{"compound": "InP", "system": "interstitial In, +2 charge state, S = 1/2, nearly tetrahedral (Td) symmetry", "method": "r2SCAN on HSE06 geometries", "net unpaired spin on all indium atoms combined [electrons]": 0.55, "net unpaired spin on all phosphorus atoms combined [electrons]": 0.45}
{"compound": "loss of Cl⁻ from TaClBr3 on gas-phase electron attachment to leave neutral TaBr3", "method": "B2GP-PLYP-D3(BJ)//ωB97X-D3(BJ)", "remark": "not checked against measurements; a ground state's spin is unsure", "Eth (thermochemical, 0 K) [eV]": 1.07}
{"compound": "Si(001)-(2×1):H surface with SB steps of the nonrebonded type, bare only at the reaction site", "system": "reaction CH3* + H* → CH4(g) (recombinative desorption) at two neighbouring atoms of a step's edge (Si-CH3 and Si-H), surface supercell of 4.73 nm²", "method": "r2SCAN+rVV10", "TS distance between the C and H atoms that become bonded [Å]": 1.32, "R(Si-C) in the transition-state geometry, bond broken [Å]": 2.15, "R(Si-H) in the transition-state geometry, bond broken [Å]": 2.00, "lower bound on ν‡ (imaginary mode, absolute value) [cm^-1]": 1127}
{"compound": "Ir(111) under 1.5% of biaxial tension", "method": "RPBE", "E_vac − EF [eV]": 5.3}
{"compound": "SiCl2(OH) + OH dissociation channel of the isolated SiCl2(OH)2 molecule", "method": "CCSD(T)//ωB97X-D3(BJ)", "remark": "not checked against measurements", "BDE at 0 K [eV]": 5.71}
{"compound": "alpha-quartz GeO2", "space_group": "P3_121", "system": "N-for-O substitution, charge 0, spin 1/2, about C1 symmetry, nucleus: N with 2 Ge at 1.82 to 1.83 Å, part of the defect and with the most spin", "method": "HSE06", "¹⁴N principal hyperfine coupling constant (smallest in magnitude) [MHz]": -15.5, "¹⁴N HFC principal value Aii (second largest in magnitude) [MHz]": -15.6, "¹⁴N HFC tensor principal value of greatest magnitude [MHz]": 109, "core-polarization contribution to the ¹⁴N isotropic hyperfine coupling constant [MHz]": -41.8}
{"compound": "amorphous-phase InGaZnO4", "system": "interstitial H (charge 0; with a neutral H atom or a hole on O)", "method": "HSE06 on r2SCAN geometries", "remark": "not checked against measurements; a learned potential made the glass; such forms are almost never the stable ones; some sites aren't minima in HSE06; most sites ionize in HSE06", "rms width of the whole ESR spectrum from In, Ga and H hyperfine splittings (mean of 17 sites) [mT]": 21.0, "lowest root-mean-square width of the overall ESR hyperfine envelope from In, Ga and H nuclei among 17 sites [mT]": 11.4, "greatest overall electron spin resonance rms line width due to In, Ga and H hyperfine structure among 17 sites [mT]": 32.9, "spread in overall ESR rms width from combined In, Ga and H hfs (1σ over 17 sites) [mT]": 4.7}
{"compound": "wurtzite AlN", "space_group": "P63mc", "system": "interstitial Ta", "method": "HSE06", "remark": "a lower state may be missing; spin-orbit coupling matters here, and is left out; less sure for a partly filled d or f shell; the host's gap may be too narrow; this method missed its lab check", "transition level ε(0/1−) measured from the VBM [eV]": 4.74, "transition level ε(0/1−) measured down from the CBM [eV]": 0.86}
{"compound": "gas-phase dissociative ionization e⁻ + Ru(acac)3 → Ru(acac)2 + acac⁺ (rearranged) + 2 e⁻", "system": "acac: acetylacetonato", "method": "r2SCAN-D4//ωB97X-D3(BJ)", "remark": "not checked against measurements", "Eth (thermochemical, 0 K) [eV]": 11.80}
{"compound": "the reaction SiF3N(CH3)2* → N(CH3)2* + SiF3* on Si-terminated C49-TiSi2(021) (axes a < c < b)", "method": "harmonic transition-state theory on r2SCAN+rVV10//rev-vdW-DF2", "remark": "the same calculation in rev-vdW-DF2 missed its lab check on barriers; DFT didn't follow the whole path", "200 °C forward rate constant, log10(k/s⁻¹)": 4.2, "300 °C forward rate constant, log10(k/s⁻¹)": 5.3, "400 °C forward rate constant, log10(k/s⁻¹)": 6.1, "log10 of the site-normalized backward rate constant in s⁻¹ at unit coverages, 300 °C": -0.8, "log10 of the reaction probability per gas-surface collision at 300 °C": -7.3}
{"compound": "CH3C/Rh(211)", "system": "A = 1.07 nm²", "method": "r2SCAN+rVV10//rev-vdW-DF2", "remark": "the slab's lower magnetic state isn't used", "ΔEf per adsorbate at 0.9 nm^-2 vs. CH4(g) and H2(g), mean [eV]": 1.00, "ΔEf per adsorbate at 2.8 nm^-2 vs. CH4(g) and H2(g), mean [eV]": 0.99, "ΔEf per adsorbate at 3.7 nm^-2 vs. CH4(g) and H2(g), mean [eV]": 1.02, "ΔEf per adsorbate at 5.6 nm^-2 vs. CH4(g) and H2(g), mean [eV]": 1.09, "ΔEf per adsorbate at 7.5 nm^-2 vs. CH4(g) and H2(g), mean [eV]": 1.20, "ΔEf per adsorbate at 8.4 nm^-2 vs. CH4(g) and H2(g), mean [eV]": 1.34}
{"compound": "gas-phase ion-pair formation e⁻ + Zr(NH2)(NMe2)2 → Zr(NMe2)2⁺ + NH2⁻ + e⁻", "method": "ωB97M-V//ωB97X-D3(BJ)", "remark": "not checked against measurements", "Eth (thermochemical, 0 K) [eV]": 9.25}
{"compound": "gas-phase dissociative electron attachment e⁻ + Se(NHMe)2 → Se(NHMe)⁻ + NHMe", "method": "CCSD(T)//ωB97X-D3(BJ)", "remark": "not checked against measurements", "Eth (thermochemical, 0 K) [eV]": 0.74}
{"compound": "interstitial N in a Pt(111)/m-HfO2(010)/Pt(111) stack", "system": "1.2 Å from the outermost electrode layer at interface 1, areal density 9.4×10¹³ cm⁻²", "method": "r2SCAN", "remark": "one site in one model; only its sign was checked against measurements", "ΔΦB,n (> 0 when the effective work function increases) [eV]": 0.03}
{"compound": "an O vacancy near the interface of amorphous Al2O3 on amorphous SiO2", "system": "6.1 Å into the amorphous SiO2 from interface 1, total charge 0, reaction: among the atoms of Si-Si + H2, a step that breaks H-H and forms Si-H and Si-H", "method": "RPBE + transition-state theory with a kT/h prefactor", "remark": "one path at one site in one model; a more direct path may be much lower; may include a change elsewhere in the stack; not checked against measurements", "log₁₀ of the forward reaction rate (s⁻¹) including zero-point energy at 125 °C": -3.0, "log₁₀ of the forward reaction rate (s⁻¹) including zero-point energy at 400 °C": 3.7, "log10(k_rev/s⁻¹) with zero-point energy correction at 125 °C": -33.4, "log10(k_rev/s⁻¹) with zero-point energy correction at 400 °C": -14.2}
{"compound": "acetylacetone (enol) adsorbed on aminated monoclinic HfO2(001), with 3.8 bridging NH2 and 3.8 bridging OH per nm²", "system": "undissociated, 0.95 molecules/nm²", "method": "RPBE-D3//r2SCAN+rVV10", "remark": "not checked against measurements; the surface is metastable, as it has a lower form; at best metastable, as a reacted form is lower in r2SCAN+rVV10", "adsorbate binding energy Eb (more negative = stronger binding) [eV]": -0.56}